Computed values

Within HSE06 hybrid DFT, Ba2HoTaO6 (I4/m) (remark: 4f levels left out) is found to have a calculated E$_{gap}$ of 5.06 eV.
Within HSE06 hybrid DFT, Ruddlesden–Popper Zr$_2$Sr$_3$O$_7$ (Cmc2$_1$) is found to have a calculated E$_{gap}$ of 5.34 eV.
Sn$_{16}$Cd$_8$Be$_7$MgP$_{32}$ (P-4) was studied in r2SCANh, where its calculated E$_{gap}$ equals 1.68 eV.
Hf4N (Pm-3m) was studied in r2SCAN meta-GGA, where its calculated E$_{gap}$ equals 0.00 eV.
Within HSE06 hybrid DFT, SrHgSiS4 (Ama2) is found to have a calculated E$_{gap}$ of 3.08 eV.
Mo$_4$VGe$_3$ (I4/mcm) was studied in r2SCAN meta-GGA, where its calculated E$_{gap}$ equals 0.00 eV.
V$_2$ErNa$_3$O$_8$ (P2$_1$/c) was studied in HSE06 hybrid DFT (remark: 4f levels left out), where its calculated E$_{gap}$ equals 5.26 eV.
Within HSE06 hybrid DFT, V$_2$Zn$_2$O$_7$ (Fd-3m) is found to have a calculated E$_{gap}$ of 2.48 eV.
V$_7$TaY$_8$O$_{32}$ (I-4) was studied in B3LYP, where its calculated E$_{gap}$ equals 4.71 eV.
Within r2SCAN meta-GGA, HfRh3 (Pm-3m) is found to have a calculated E$_{gap}$ of 0.00 eV. Measurements on it find a band gap of 0 eV (Cu3Au type, a metal, no gap).
orthorhombic perovskite CaKCl$_3$ was studied in HSE06 hybrid DFT, where its calculated E$_{gap}$ equals 7.10 eV.
Within HSE06 hybrid DFT, Y$_2$BaF$_8$ (C2/m) is found to have a calculated E$_{gap}$ of 9.50 eV.
Bi$_6$TeO$_{12}$ (R-3) was studied in G0W0 with spin-orbit coupling, where its calculated E$_{gap}$ equals 3.68 eV.
Zn$_2$AgTlS$_4$ (I-42m) was studied in DD-RSH-CAM with spin-orbit coupling, where its calculated E$_{gap}$ equals 1.82 eV.
Within G0W0 with spin-orbit coupling, Ga$_3$MgAs$_3$Te (R3m) is found to have a calculated E$_{gap}$ of 1.15 eV.
Mg3TeO6 (R-3) was studied in HSE06+D3, where its calculated E$_{gap}$ equals 5.44 eV.
alpha-NaFeO2-type HfSrN$_2$ (R-3m) was studied in r2SCANh, where its calculated E$_{gap}$ equals 1.20 eV.
Within HSE06 hybrid DFT, Sn$_2$Bi$_2$Te$_5$ (P-3m1) is found to have a calculated E$_{gap}$ of 0.00 eV.
Within HSE06 hybrid DFT, AlCd$_2$AgSe$_4$ (I-42m) is found to have a calculated E$_{gap}$ of 1.81 eV.
Within r2SCANh, PbMg15Zn16S32 (I-4m2) is found to have a calculated E$_{gap}$ of 2.64 eV.
Al$_2$Mg$_2$S$_5$ (P-3m1) was studied in HSE06 hybrid DFT, where its calculated E$_{gap}$ equals 2.93 eV.
Within r2SCAN meta-GGA, SbO(PO4) (C2/c) is found to have a calculated E$_{gap}$ of 3.65 eV.
Within HSE06 hybrid DFT, ordered GeTe$_{0.25}$S$_{0.75}$ (P-1) is found to have a calculated E$_{gap}$ of 1.39 eV.
InNb$_5$C$_2$ (Immm) was studied in r2SCAN meta-GGA, where its calculated E$_{gap}$ equals 0.00 eV.
Within HSE06 hybrid DFT, Sn$_3$Ge$_8$VTe$_{12}$ (Cm) is found to have a calculated E$_{gap}$ of 0.18 eV.
Al$_2$Ca$_3$O$_6$ (R3) was studied in HSE06 hybrid DFT, where its calculated E$_{gap}$ equals 5.21 eV.
Within r2SCAN meta-GGA, KYP2O7 (Cmcm) is found to have a calculated E$_{gap}$ of 6.03 eV.
Th$_{31}$Sr (Pm-3m) was studied in r2SCAN meta-GGA, where its calculated E$_{gap}$ equals 0.00 eV.
Within r2SCAN+U, NiMgK$_2$F$_6$ (Fm-3m) is found to have a calculated E$_{gap}$ of 5.37 eV.
Within HSE06 hybrid DFT, Bi$_4$GeS$_7$ (P-3m1) is found to have a calculated E$_{gap}$ of 1.11 eV.
SnGaSb (P-3m1) was studied in r2SCAN+rVV10, where its calculated E$_{gap}$ equals 0.00 eV.
ZnAlAsSe (Pmm2) was studied in HSE06 hybrid DFT, where its calculated E$_{gap}$ equals 1.85 eV.